1. a shorted capacitor of polar (Pca21) HfO2 (001) between Rh(110) electrodes, 8 cation planes thick, fcc Rh strained to fit the film, abrupt single-domain model, polarization counted from cubic fluorite, polarized from bottom to top, with one O moved from the film's outermost layer into the electrode at the bottom interface, one per 79 Å², neutral cell, planes counted from the interface that the polarization points away from: r2SCAN+rVV10 (remark: not checked against measurements) cation–anion polar displacement along the film normal in cation plane 2 0.30 Å, cation–anion polar displacement along the film normal in cation plane 3 0.31 Å, cation–anion polar displacement along the film normal in cation plane 4 0.31 Å, cation–anion polar displacement along the film normal in cation plane 5 0.32 Å, cation–anion polar displacement along the film normal in cation plane 6 0.32 Å, cation–anion polar displacement along the film normal in cation plane 7 0.34 Å
2. a shorted capacitor of polar (Pca21) Hf0.5Zr0.5O2 (001) between N-ended TiN(111) electrodes, 8 cation planes thick, ordered alloy, rock-salt TiN strained to fit the film, abrupt single-domain model, polarization counted from cubic fluorite, with 1/2 O removed for each outermost cation at its top interface, polarized toward the top interface, planes counted from the interface that the polarization points away from: r2SCAN+rVV10 (remark: not checked against measurements; an electrode reconstructed) cation–anion polar displacement along the film normal in cation plane 2 0.31 Å, cation–anion polar displacement along the film normal in cation plane 3 0.32 Å, cation–anion polar displacement along the film normal in cation plane 4 0.32 Å, cation–anion polar displacement along the film normal in cation plane 5 0.33 Å, cation–anion polar displacement along the film normal in cation plane 6 0.32 Å, cation–anion polar displacement along the film normal in cation plane 7 0.30 Å
3. a shorted capacitor of polar (Pca21) Hf0.5Zr0.5O2 (001) between Ta-ended TaC(111) electrodes, 8 cation planes thick, ordered alloy, rock-salt TaC strained to fit the film, abrupt single-domain model, polarization counted from cubic fluorite, polarized from bottom to top, with one O moved from the film's outermost layer into the electrode at the top interface, one per 79 Å², neutral cell, planes counted from the interface that the polarization points away from: r2SCAN+rVV10 (remark: not checked against measurements; an electrode reconstructed; the defect may be spread over several sites) cation–anion polar displacement along the film normal in cation plane 2 0.29 Å, cation–anion polar displacement along the film normal in cation plane 3 0.30 Å, cation–anion polar displacement along the film normal in cation plane 4 0.31 Å, cation–anion polar displacement along the film normal in cation plane 5 0.31 Å, cation–anion polar displacement along the film normal in cation plane 6 0.31 Å, cation–anion polar displacement along the film normal in cation plane 7 0.30 Å